First-principles data

We ran rev-vdW-DF2 on Ga substituting for Nb in NbIr [P4/mmm] (1 in 16) and found that its D(E) averaged from about 0.4 eV below to about 0.4 eV above EF is 0.806 states/eV per atom.

We ran HSE on Mo8Ru [I4/mmm, No. 139] and found that its D(E) averaged from about 0.2 eV below to about 0.2 eV above EF is 0.672 states/eV per atom.